[LAK] (0001)-oriented trigonal tellurium surface, 8.0 Å slab: vacuum work function = 4.93 eV [experimental value: Te (hexagonal, P3121): work function 4.95 eV]
[GGA-PBEsol] (1 0 0)-oriented HfZrN2 surface in Pmmn, No. 59, 6.3 Å slab: vacuum work function = 3.88 eV
[GGA-PBEsol] (1 0 0)-oriented RuCuAl4 surface in P21/m, No. 11, 12.4 Å slab: vacuum work function = 4.54 eV
[GGA-PBE] (0 0 1)-oriented CdIn2 surface in C2/m, No. 12, 15.2 Å slab: vacuum work function = 3.83 eV
[GGA-PBEsol] (1 1 0)-oriented Li2GaPTe surface in P4/mmm, No. 123, 5.0 Å slab: vacuum work function = 5.00 eV
[GGA-PBEsol] (0 0 1)-oriented rutile rhodium dioxide surface, 9.3 Å slab: vacuum work function = 5.54 eV
[vdW-DF2] W3Mo2 in Fmmm, (010) surface, 6.7 Å film: vacuum work function = 4.59 eV
[GGA-PBE] (0 0 1)-oriented δ′-dititanium nitride surface in I41/amd, No. 141, 6.6 Å slab: vacuum work function = 3.52 eV
[DFT-LDA] NiCu6, (001) film, about 8 Å thick ({311} on the underlying cubic axes), with Ag for the outermost Cu: vacuum work function = 4.59 eV
[rev-vdW-DF2] yttrium monochloride in R-3m, No. 166, two-dimensional crystal, 1-layer-thick film: vacuum work function = 4.98 eV
[WC] (11-20)-oriented TiTaC2 surface in R-3m, No. 166, 4.6 Å slab: vacuum work function = 3.83 eV
[GGA-PBE] (10-10)-oriented NbReSi surface in P-62m, No. 189, 6.0 Å slab: vacuum work function = 4.44 eV
[GGA-PBEsol] (10-10)-oriented tungsten mononitride surface in P63mc, No. 186, 10.0 Å slab: vacuum work function = 4.90 eV [experimental value: WN (phase not stated): work function 5 eV]
[GGA-PBEsol] (1 0 0)-oriented HfPtGe2 surface in Pmn21, No. 31, 5.7 Å slab: vacuum work function = 4.45 eV
[GGA-PBEsol] (1 1 0)-oriented PtNiZn2 surface in Pmmm, No. 47, 4.3 Å slab: vacuum work function = 4.79 eV
[GGA-PBEsol] (0 1 0)-oriented TaW3Si8 surface in Cmmm, No. 65, 3.9 Å slab: vacuum work function = 4.48 eV